DFT results

At the r2SCAN level, intermetallic LaAu6In2 (Immm, no. 71) shows an ε_1 at 633 nm of -9.6 and an absorptive part ε_2 of the complex permittivity for 633 nm light of 19. According to r2SCAN, intermetallic NbFeRuZn (I-4m2, no. 119) has an ε_1 at 633 nm of 4.6 and an absorptive part ε_2 of the complex permittivity for 633 nm light of 25. According to r2SCAN, Chevrel-type CdMo6Se8 has an ε_1 at 633 nm of 16 and an absorptive part ε_2 of the complex permittivity for 633 nm light of 12. At the r2SCAN level, intermetallic CaMg3Zn4 (Pmma, no. 51) shows an ε_1 at 633 nm of -24 and an absorptive part ε_2 of the complex permittivity for 633 nm light of 16. At the r2SCAN level, D023 MnPd3 shows an ε_1 at 633 nm of -5.2 and an absorptive part ε_2 of the complex permittivity for 633 nm light of 19. At the r2SCAN level, intermetallic Sc4Ag3Zn (P4/mmm, no. 123) shows an ε_1 at 633 nm of -2.3 and an absorptive part ε_2 of the complex permittivity for 633 nm light of 8.2. At the r2SCAN level, Ba2InSn7 (P-4m2) shows an ε_1 at 633 nm of -0.60 and an absorptive part ε_2 of the complex permittivity for 633 nm light of 21. According to r²SCAN+rVV10, platinum gold selenide (PtAuSe4) (C2/m, no. 12) has an ε_1 at 633 nm of -7.6 and an absorptive part ε_2 of the complex permittivity for 633 nm light of 23.